elementary step CoH(PF3)4* → CoH(PF3)3* + PF3* over the Co/Si termination of CoSi(100) after deposition of 20.5 Co atoms per nm², 1.56 nm² surface supercell | harmonic transition-state theory on rev-vdW-DF2 (remark: this method missed its lab check on clean surfaces' barriers; the path may rise further; only an estimate, as no saddle converged; may be too fast, as any rise to the separated fragments isn't counted; further bonds break past the saddle) | log10 γ at 300 °C, γ = reaction probability per gas-surface collision -1.7
CH3CH(CH2)CH3 ligand loss, Al(CH3CH(CH2)CH3)3* → Al(CH3CH(CH2)CH3)2* + CH3CH(CH2)CH3*, on the Al/Sc-terminated Al3Sc(111) surface carrying 6.9 preadsorbed Cl atoms per nm², 2.03 nm² surface supercell | harmonic transition-state theory on optB88-vdW//rev-vdW-DF2 (remark: the same calculation in rev-vdW-DF2 missed its lab check on clean surfaces' barriers; the layer rearranges into a higher form than its reference, and a lower one may exist; any barrier to entering the layer is left out; may be too fast, as any rise to the separated fragments isn't counted) | log10(reaction probability per collision from the gas) at 300 °C, site blocking by the layer ignored -3.5
the reaction AlH3(N(CH3)3)* → AlH2(N(CH3)3)* + H* on Mo(110) precovered with 10.7 F per nm², 1.12 nm² cell | harmonic transition-state theory on RPBE//rev-vdW-DF2 (remark: the layer has a lower arrangement that the search missed; the layer rearranges into a higher form than its reference, and a lower one may exist; may be too fast, as any rise to the separated fragments isn't counted) | log10(reaction probability per collision from the gas) at 300 °C, site blocking by the layer ignored 0.0
reaction Ni(tmeda)Cl2* → Ni(CH3N(CH2)CH2CH2N(CH3)CH3)Cl2* + H* on Ni/Si-terminated NiSi(111) precovered with 3.9 I per nm², 1.54 nm² cell, tmeda: tetramethylethylenediamine | harmonic transition-state theory on optB88-vdW//rev-vdW-DF2 (remark: the same calculation in rev-vdW-DF2 missed its lab check on clean surfaces' barriers; the barrier may be too high, as the path starts above the reactants' lowest state; the barrier may be too low, as DFT didn't follow the whole path; any barrier to entering the layer is left out; may be too fast, as any rise to the separated fragments isn't counted) | log10(reaction probability per collision from the gas) at 300 °C, site blocking by the layer ignored -4.6